{"compound": "ordered NiGe0.5Si0.5(010) surface", "space_group": "P2_1/m", "system": "5.0 Å thick", "method": "DFT-LDA", "work function [eV]": 4.84}